First-principles data

- (CH<sub>3</sub>)<sub>3</sub>CNH<sub>2</sub> on the (111) surface of iridium precovered with 2.9 CH<sub>2</sub>CHCH<sub>2</sub> species per nm², 1.03 nm² of surface per periodic cell: rev-vdW-DF2 smallest bond length between N of the adsorbate and Ir of the surface 2.19 Å, longest C-C bond length in the adsorbate 1.54 Å, intramolecular C–N bond length of the adsorbed species 1.51 Å